Simulation summary

[RPBE//r²SCAN+rVV10] TiO2 termination of the clean tetragonal SrTiO3(001) surface, etch step *OH + *OH → *O + H2O(g) (H2O forming from OH and a neighbouring OH; once the site has reacted with 2 HCl), A = 1.21 nm² per surface cell (remark: not checked against measurements; other bonds change too; the initial surface may have a lower form): reaction energy (to the separated products, at the best site found) = 0.75 eV
[r²SCAN+rVV10] GeSe in non-crystalline form, reaction Ge-Ge + H2O → Ge-OH + H-Ge of one molecule with one Ge-Ge bond, breaking one 2.65 Å bond picked to give a low-energy transition state, where the target Ge bonds to 2 Se and 2 Ge and the outgoing Ge to 2 Se and 2 Ge, making angles of 99°, 108° and 140° with the bond being broken (remark: this method missed its lab check on reaction energies; a learned potential made the glass): reaction energy (from the free gas and the empty glass, negative if favourable) = 0.62 eV
[r²SCAN+rVV10] hydroxylated α-cristobalite SiO2(101) with 4.9 single silanols per nm², reaction O-AlMe2* + O3 → O-AlMe(OOOMe)* (oxidant's insertion; following O-H* + AlMe3 → O-AlMe2* + CH4; the grafted Al is bonded to one O and one OH of the surface), lateral cell area of 1.63 nm² (remark: not checked against measurements): reaction energy (from the separated reactants to the product) = -3.25 eV, reaction energy (from the separated reactants to the product, at the best site found) = -3.74 eV
[rev-vdW-DF2] MoOI(a) → MoI(a) + O(a) on the Si-terminated (110) face of Mo5Si3 (remark: this method puts whole depositions too far uphill): reaction energy (each species adsorbed separately) = -0.08 eV